Computed values

HSE06+D3(BJ) predicts that a P dopant on a S site (site 1 of 2) in triclinic GaSH (space group P1) (1 of 8 replaced) (remark: doubtful: it includes the strain energy of another functional's geometry) has a substitution energy of 2.43 eV.
PBEsol gives a Bi dopant on a Ti site in tetragonal TiAl2 (space group I41/amd) (1 of 8 replaced) a substitution energy of 3.33 eV.
r2SCAN gives Ga substituting for In in Pt4Pd5In4 (space group P-1) (1 in 8) a substitution energy of -0.04 eV.
r²SCAN+rVV10 predicts that a Pd dopant on a Ru site in tetragonal RuIr3 (space group I4/mmm) (1 of 8 replaced) (remark: doubtful) has a substitution energy of 0.53 eV.
r2SCAN gives Mg substituting for Si in CuSiO3 (space group Pmma) (1 in 8) (remark: not the ground state; doubtful: it includes the strain energy of another functional's geometry) a substitution energy of 3.66 eV.
r²SCAN+SOC gives a Ti dopant on a Nb site (site 2 of 2) in alpha-Nb2C (space group Pnma) (1 of 16 replaced) (remark: doubtful: it includes the strain energy of another functional's geometry) a substitution energy of -0.08 eV.
PBEsol+D3 gives Se substituting for As (next to 4 In) in In7GaP4As4 (space group Pmm2) (1 in 8) (remark: doubtful: it includes the strain energy of another functional's geometry) a substitution energy of -0.23 eV.
HSE06 gives a Nb dopant on a Ta site in tetragonal Ta2Co (space group I4/mcm) (1 of 16 replaced) a substitution energy of 0.13 eV.